formula; symmetry; case; method; remark; result
the aqueous cleavage of the Ge-Si bond of GeH(SiH3)2-SiH3 (a cluster model of SiGe) by acid hydrolysis with H3O⁺; -; 3 further explicit waters, etchant at 1 mol/L, direct path with no adduct; PBE0-D3(BJ)/SMD//B3LYP-D4; "this method missed its lab check; ωB97M-V's barriers for Ge and SiGe are far above those from measured etch rates"; "effective activation Gibbs energy at 25 °C (maximum rise above the lowest preceding minimum, reactants included) 203.9 kJ/mol; log10 of the per-bond transition state theory rate in s⁻¹ at 25 °C in 1 M etchant -22.9"
uncovered InAs(110) substrate; -; recoil ejection of In from the surface, 1.57 nm² slab at 0 K, In launched at 6.49 eV along the outward normal from 0.72 Å below the top atom, 3 bonds to substrate As, single run; r2SCAN molecular dynamics; -; "height of the In atom above its initial position at 16.28 fs 0.53 Å; height of the In atom above its initial position at 33.99 fs 1.06 Å; height of the In atom above its initial position at 50.29 fs 1.51 Å; height of the In atom above its initial position at 71.73 fs 2.04 Å; height of the In atom above its initial position at 94.18 fs 2.58 Å; height of the In atom above its initial position at 113.84 fs 3.03 Å"
sinoite (disilicon dinitride oxide); -; complex formed by an O vacancy and H at an interstitial site, charge +1, atom: Si with 3 N at 1.69 Å and 1 H at 1.70 Å, 1.7 Å from the defect; PBEsol ΔSCF on r2SCAN geometries; "such values missed their lab check; the H fills the vacancy; the frozen core may make Si's shifts 10 to 20% too large"; Si 2p core-level shift relative to the perfect crystal 0.79 eV
pristine Mo(110); -; "surface Mo atom (bonded to 10 Mo, and to Cl and Si of the adsorbate; 0.1 Å above the adsorbate-free surface's top heavy atom; one of 3 alike) beside reacted SiMeCl3 (split into CH3Si (on Mo) and 3 × Cl (on Mo)), coverage 0.89 × 10¹⁴ cm⁻²"; r2SCAN+rVV10; other products may be lower; "minimum Mo–Mo bond length 2.65 Å; maximum bond distance r_max(Mo–Mo) 3.20 Å; substrate–adsorbate bond distance d(Mo–Cl) 2.54 Å; substrate–adsorbate bond distance d(Mo–Si) 2.75 Å"
the reaction Pt(CH3)2(CO)2(g) + 1/3 H2(g) → Pt(s) + 1/3 C2H4(g) + 2 CO(g) + 4/3 CH4(g); -; -; ωB97M-V with measured sublimation enthalpies; this method missed its lab check; ΔH_r at 298 K -1.10 eV
amorphous Si3N4 with 4.3 NH2 and 4.3 NH per nm²; -; "band of the antisymmetric N-H stretch of NH2 bonded to Si (the higher in wavenumber of 2 such; one mode per cell) at the reacting site before the step N-H* + HfCl4 → N-HfCl3* + HCl, 1.2 nm² cell"; r2SCAN+rVV10; "such values missed their lab check in r2SCAN+rVV10; one small patch, and a learned potential made the glass"; "harm. freq. 3603 1/cm; anharmonic vibrational frequency in the Morse approximation 3444 1/cm; ω_harm (D in place of H) 2656 1/cm"
hydroxylated (111)-oriented MgO slab with 13.1 bridged OH groups per nm²; -; "surface O atom (bonded to 2 H and 3 Mg; donating an H bond to Cl, donating an H bond to O; 0.2 Å above the adsorbate-free surface's top heavy atom) beside intact adsorbed BCl3, coverage 1.09 × 10¹⁴ cm⁻²"; r2SCAN ΔSCF on r2SCAN+rVV10 geometries; "its lab check passed, but had no case like this; a bond of the surface opens"; "O 1s core-level binding energy (CLBE, from the surface's pre-adsorption vacuum level, aligned to one measured peak) 536.38 eV; O 1s CLS relative to the substrate component 4.15 eV; initial-state part of BE(O 1s) − BE(substrate O 1s) 3.30 eV; final-state (screening) contribution to the O 1s binding energy shift from the substrate line 0.85 eV"
Ti2AlN; No. 194; B trapped at a vacancy of Al, B coordinated by 6 Al and 6 Ti; PBEsol on rescaled r2SCAN geometries; not checked against measurements; "vacancy trapping energy of interstitial boron neglecting zero-point energy (positive when trapping is favorable) 1.96 eV; trapping energy of interstitial boron at the vacancy (positive if trapping is favourable, including r2SCAN zero-point energy) 2.01 eV"
w-aluminium nitride; -; substitutional Co impurity at the Al site, q = -2, S = 1, approximate C1 symmetry; r2SCAN on HSE06 geometries; -; "integrated spin density summed over all Al sites 0.00 electrons; integrated spin density summed over all Co sites 1.90 electrons; integrated spin density summed over all N sites 0.10 electrons"
two-layer SnSSe on PtSe2 heterostructure in the AbC BaC stacking, with S-Sn-Se sequence from the bottom in the top layer; -; bottom-up stacking notation, uppercase anions, strained into a commensurate 1×1 cell; rev-vdW-DF2 with spin-orbit coupling; not checked against measurements; "highest valence-band energy minus the top-side vacuum energy, at 0.31 of the way from the Γ point to the K point -5.488 eV; layer-projected weight of the valence band maximum (VBM) on layer 1 from the bottom 86 %; layer-projected weight of the valence band maximum (VBM) on layer 2 from the bottom 14 %; vacuum-aligned CBM at M (top-side vacuum reference) -5.267 eV; proportion of the conduction-band-edge state localised in layer 1 from the bottom 8 %; proportion of the conduction-band-edge state localised in layer 2 from the bottom 92 %"
pristine Al(111); -; ordered monolayer of the alcohol C8H18O (R-OH → RO* + ½ H2, R = octyl), coverage 4.15 molecules nm⁻², 2 per surface cell; optB88-vdW on rev-vdW-DF2 geometries; "not checked against measurements; a thicker slab binds a little more weakly"; SAM formation energy per molecule vs the unfunctionalized surface and gas-phase precursor (negative if exothermic) -2.07 eV
single Co atom on freestanding graphene with a H-terminated four-atom hole (one C and its three neighbours), one H on each of 6 rim atoms; -; activated state for permeation through the membrane; r2SCAN+rVV10; -; minimum Co–H distance 1.84 Å
hydrogenated amorphous silicon, with 10% H (modelled as H12Si108); -; one Xe atom, at one cell's bottleneck, centred 1.38 Å from the nearest atom of the undisturbed glass, closest contact Xe to Si 2.67 Å, at the transition state; r2SCAN+rVV10; "a learned potential made the glass; bonds of the glass change; what the saddle joins is unconfirmed; the barrier is only a lower bound for its path; another electronic state may be lower; a lower path may be missing"; "rigid-host harmonic ω_max of the guest 130 1/cm; 2nd highest harmonic normal-mode frequency of the gas species with the glass network fixed 100 1/cm"
amorphous multicomponent oxide with In, Ga and Zn cations in a mole ratio of 3:1:2; -; "O atom (bonded to 2 In, 1 Ga and 1 Zn; 3.22 Å from the defect) at an O vacancy (charge 0; the missing O was bonded to 3 In; nearest metals In at 1.9 Å, In at 1.9 Å, In at 2.3 Å, Zn at 3.5 Å and Zn at 3.5 Å)"; r2SCAN; "such values missed their lab check; a learned potential made the glass; the sign means little, as η is near 1"; "¹⁷O quadrupolar coupling constant C_Q 1.89 MHz; asymmetry parameter η of the electric field gradient tensor 0.90"
hydroxylated α-Al2O3 (0001) facet with bridge-bonded OH at a surface concentration of 15.3/nm²; -; "Ta atom (in Cl3Ta; bonded to 3 Cl, and to 3 O of the surface) of the adsorbed product of the step O-H* + O-TaCl4* → (O)2TaCl3* + HCl (earlier: TaCl5 binds at O-H and loses Cl as HCl), coverage 0.73 × 10¹⁴ cm⁻²"; r2SCAN ΔSCF on r2SCAN+rVV10 geometries; "not checked against measurements; the product may have lower forms; less sure for a transition metal in a compound"; "Ta 4f7/2 binding energy shift relative to Ta bonded to 5 Cl in gas-phase TaCl5 -3.22 eV; ΔBE_initial(Ta 4f7/2) vs. Ta bonded to 5 Cl in TaCl5(g) -2.34 eV; Ta 4f7/2 core-level shift minus its initial-state part, relative to Ta bonded to 5 Cl in gas-phase TaCl5 -0.88 eV"
amorphous SiO2 with 2.1 OSiMe3 and 2.1 OH per nm²; -; "C atom (in C11H20O2; bonded to O and 2 C, and to C of the surface) of reacted 2,2,6,6-tetramethyl-3,5-heptanedione (enol) (turned into C12H23O2 (with CH3 from the slab, on Si)), coverage 0.69 per nm²"; r2SCAN ΔSCF on r2SCAN+rVV10 geometries; "its lab check passed, but had no case like this; one small patch, and a learned potential made the glass; the surface is metastable, as it has a lower form; other products may be lower"; C 1s core-level binding energy (CLBE, from the surface's pre-adsorption vacuum level, aligned to one measured peak) 291.10 eV
the reaction CH3CH(CH3)CH3* → CH3C(CH3)CH3* + H* on Al-terminated NiAl(100); -; -; harmonic transition-state theory on r2SCAN+rVV10//rev-vdW-DF2; the same calculation in rev-vdW-DF2 missed its lab check on barriers; "log10(k_f/s⁻¹) at 200 °C -0.2; log10(k_f/s⁻¹) at 300 °C 1.9; log10(k_f/s⁻¹) at 400 °C 3.5; log10 of the reverse rate constant in s⁻¹ at 300 °C, per site at unit coverages -2.0; log10 of the reactive sticking probability at 300 °C -10.0"
gaseous [AlMe2(OiPr)]2; -; name: isopropoxodimethylaluminium dimer; binary-encounter-Bethe (BEB) theory on Hartree-Fock orbitals with an ωB97M-V threshold; this method missed its lab check; σ_max (total electron-impact ionization) 35.0 Å²
the reaction HCOOH* → CHOH* + O* on Ru(0001) precovered with 1.3 dmbd per nm²; -; 1.59 nm² cell, dmbd: 2,3-dimethylbutadiene; rev-vdW-DF2; "not checked against measurements; an adsorbed state may be short-lived"; reaction energy relative to isolated adsorbed species, without coadsorbate interactions -0.62 eV
a-In-Ga-O (cation ratio In:Ga = 3:1); -; "O atom (bonded to 2 In and 1 Ga; 3.29 Å from the defect) at an O vacancy (charge 0; the missing O was bonded to 2 In and 1 Ga; nearest metals In at 1.9 Å, In at 2.1 Å, Ga at 2.1 Å, In at 3.4 Å and In at 3.5 Å)"; LAK on r2SCAN geometries; "such values missed their lab check; a learned potential made the glass; it may ionize in a larger cell"; ¹⁷O quadrupolar coupling constant C_Q 3.60 MHz
monoclinic HfO2; P21/c; Si on Hf's site next to W on Hf's site, net spin 1 μB at charge +3 and 0 μB at charge +2; DD-r2SCAN; "the same atoms are lower as another defect; the host also self-traps holes; from an extrapolated curve; such barriers missed their lab check, and real ones can be far lower"; "ΔE_b for hole capture, q = +2 (classical, from potential energy curves along the configuration coordinate) 0.07 eV; Marcus barrier for hole capture in charge state +2 0.08 eV"
reaction Cu(hfac)2* + H* → Cu(hfac)* + Hhfac* on Cu(111); -; Hhfac: hexafluoroacetylacetone (enol), hfac: hexafluoroacetylacetonate; rev-vdW-DF2; "this method missed its lab check; a lower path, on which other bonds change too, may exist; a lower minimum lies just before the saddle; only an estimate, as no saddle converged"; energy barrier measured from the isolated adsorbed reactants 1.10 eV
free-standing single-layer hexagonal BN; -; recoil ejection of B from the surface, momentum imparted along the outward normal to the topmost atom, B, held to the surface by 3 B-N bonds, 4.06 nm² surface cell at 0 K; PBEsol on r2SCAN geometries; not checked against measurements; vertical dissociation energy for removing a neutral boron atom at fixed geometry 17.41 eV
F-Si(100)(2×1) with one Si-F bond on each dimer atom; -; one impact of a neutral 75 eV Ar atom, incident along the normal, aimed at a point 0.1 Å from the middle of the widest gap between the top atoms, on a line that passes 1.89 Å from Si 1.2 Å below the top and 0.15 Å from Si 2.5 Å below the top, slab at 0 K, at maximum force on the projectile; r2SCAN molecular dynamics; "the slab is thin for this impact; one trajectory, not a mean"; depth of the projectile relative to the highest host atom (positive below, negative above) 1.39 Å
a bilayer of BiTeCl (Te-Bi-Cl from the bottom) sliding from AbC AbC to AbC BcA stacking; -; sites lettered from the bottom, anions in capitals; r2SCAN+rVV10; -; lattice constant (fixed at the monolayer value) 4.247 Å
Ga dangling bond (backed by three N) with added SH near the interface of Al2SiO5 on GaN(0001); -; 0.8 Å deep in GaN, interface 1, Ga-face (0001) GaN/Al2SiO5; r2SCAN; "one site in one model; shallow levels aren't counted; a lower structure may be missing; the passivant also bonds to other atoms; a nearby site is lower; a lower state of another sort isn't counted; includes a wider rearrangement of the stack; its depth differs with its charge"; "most stable defect charge state with the Fermi energy at the valence-band maximum of GaN 2 e; q(E_F = E_CBM), GaN 0.00 e"
amorphous Ga-Zn oxide (Ga:Zn = 1:1); -; "O atom (bonded to 2 Ga and 1 Zn; 3.98 Å from the defect) at an O vacancy holding one H (charge -1; as H on metal; the missing O was bonded to 1 Ga and 3 Zn; nearest metals Zn at 1.7 Å, Ga at 1.7 Å, Zn at 1.8 Å, Zn at 2.1 Å and Zn at 3.7 Å)"; r2SCAN; "such values missed their lab check; a learned potential made the glass; it may ionize in a larger cell; metals trap two of the electrons"; "¹⁷O quadrupolar coupling constant C_Q 5.34 MHz; asymmetry parameter η of the electric field gradient tensor 0.32"
O at the Σ5 (210)[001] symmetric tilt grain boundary in fcc Au; -; one solute atom per 0.76 nm²; RPBE; only its sign in r2SCAN was checked against measurements; Rice-Wang change in work of separation per solute atom, solute left in its as-cleaved position (negative if embrittling) -0.81 eV
SiH3CH3 adsorbed on Si-terminated C54-TiSi2(111) precovered with 3.9 (Cp) per nm²; -; cell cross-section 1.82 nm^2; RPBE//rev-vdW-DF2; "the same calculation in rev-vdW-DF2 missed its lab check on clean surfaces; the layer has a lower arrangement that the search missed"; adsorption energy E_ads (negative = bound) 0.16 eV
Ba-substituted polar orthorhombic Hf0.5Zr0.5O2 with Ba on 3.12% of cation sites and 1.56% of the O sites vacant to compensate it; -; (001)-oriented film at +2% biaxial strain, single Zr16Hf15BaO63 special quasirandom structure, lowest unconstrained polarization-switching path found for 32 formula units; HSE06 on r2SCAN+rVV10 geometries; "not checked against measurements; the path passes a structure below both polar states; its saddle is one of uniform reversal"; activation barrier for ferroelectric switching 12.6 meV per formula unit
Al(C2H5)2Cl on Al-terminated D0₂₃-ZrAl3(110); -; -; detailed balance with unit sticking on optB88-vdW//rev-vdW-DF2; "the same calculation in rev-vdW-DF2 missed its lab check on binding energies; some starts fell apart, so it may be short-lived"; "log10 of the desorption rate constant in s⁻¹ at 200 °C 1.1; log10 of the desorption rate constant in s⁻¹ at 300 °C 4.0; log10 of the desorption rate constant in s⁻¹ at 400 °C 6.0"
β-ZrF4 (100) facet; -; ligand transfer F* + SiBr4 → Br* + SiFBr3, which hands Br to a top Zr atom (originally bonded to 6 F), 1.54 nm^2 surface supercell; RPBE//r2SCAN+rVV10; "not checked against measurements; the product has a lower form"; "energy of reaction between the separated reactants and the separated products 0.36 eV; desorption energy of the gaseous reaction product -0.35 eV"